Simulation summary

Q: What does RPBE give for an N dangling bond (backed by two Si) near the interface of Si3N4 on the polar faces of Al0.25Ga0.75N (2.4 Å into the amorphous Si3N4 from interface 2, the N face, (000-1), of Al0.25Ga0.75N against Si3N4, total charge 0, reaction: N-H + H′2 → N-H′ + HH′) (remark: one path at one site in one model; an end point may not be fully relaxed; more than one step, with one saddle converged; not checked against measurements)?
A: The energy of the transition state relative to the neutral passivated site alone and H2 in the gas is 1.93 eV.